{"compound": "MgSiN2", "space_group": "R-3m", "system": "Au substituting for Mg, 1 in 7", "method": "mBJ", "calculated maximum gap around the Fermi energy [eV]": 3.037, "calculated gap between the highest occupied and lowest unoccupied levels [eV]": 0.000, "measured": "undoped MgSiN2 (Pna21): band gap = 5.6 eV (X-ray emission and absorption)"}
{"compound": "PbSnSTe", "space_group": "R3m", "system": "neutral Te vacancy, 28-atom cell", "method": "PW91", "calculated maximum gap around the Fermi energy [eV]": 0.261, "calculated gap between the highest occupied and lowest unoccupied levels [eV]": 0.000}
{"compound": "hexagonal Ga₃PAs₂", "space_group": "P6₃mc, no. 186", "system": "In at the Ga position (next to 4 As), 1-in-18 replacement", "method": "HSE06@PBE", "calculated maximum gap around the Fermi energy [eV]": 1.446, "calculated gap between the highest occupied and lowest unoccupied levels [eV]": 1.446}
{"compound": "orthorhombic ordered AlP₀.₇₅As₀.₂₅", "space_group": "Amm2, no. 38", "system": "neutral vacancy on the As sublattice, 32-atom supercell at -1% (001) epitaxial strain", "method": "HSE06", "calculated maximum gap around the Fermi energy [eV]": 1.131, "calculated gap between the highest occupied and lowest unoccupied levels [eV]": 0.338, "total spin moment per cell [μ_B]": 0.981, "largest on-site spin moment [μ_B]": 0.076}
{"compound": "cubic AgAl₅S₈", "space_group": "F4̄3m, no. 216", "system": "neutral vacancy on the S sublattice (next to 4 Al), 28-site supercell", "method": "HSE06@PBE", "calculated maximum gap around the Fermi energy [eV]": 1.805, "calculated gap between the highest occupied and lowest unoccupied levels [eV]": 1.805}
{"compound": "monoclinic In₃Al₂GaN₆", "space_group": "Cm, no. 8", "system": "neutral Al-on-In antisite (site 1 of 2), 36-site supercell", "method": "PBEsol", "calculated maximum gap around the Fermi energy [eV]": 0.812, "calculated gap between the highest occupied and lowest unoccupied levels [eV]": 0.812}
{"compound": "trigonal Zn₃S₂Se", "space_group": "P3m1, no. 156", "system": "In at the Zn position (site 6 of 6), 1-in-18 replacement", "method": "PBEsol", "remark": "doubtful: the cell isn't fully relaxed", "calculated maximum gap around the Fermi energy [eV]": 1.170, "calculated gap between the highest occupied and lowest unoccupied levels [eV]": 0.000}
{"compound": "SiS2", "system": "Cl substituting for S in a sheet, 1 in 24", "method": "PBEsol", "calculated maximum gap around the Fermi energy [eV]": 1.460, "calculated gap between the highest occupied and lowest unoccupied levels [eV]": 0.000}